Calculated properties

Task: estimate the PET-OMat-S (machine-learned potential) result for Sr2Ni3 [Immm] (remark: without LO-TO splitting).
Answer: ω<sub>max</sub>(Γ) 223 cm-1